DFT results

We ran r²SCAN with HSE06 band edges on a V$_{P}$ center in CuPt-ordered GaAs$_{0.5}$P$_{0.5}$ (remark: further charges may be stable) and found that its number of unpaired electrons (q = +1) is 0.00, its number of unpaired electrons (q = 0) is 1, its number of unpaired electrons (q = -1) is 0.00 and its number of unpaired electrons (q = -3) is 0.00.

When a H$_{i}$ center in Föppl-structure Li$_2$O$_2$ is calculated with r²SCAN with HSE06 band edges, the number of unpaired electrons (q = +1) is 0.00, the number of unpaired electrons (q = 0) is 1 and the number of unpaired electrons (q = -1) is 0.00.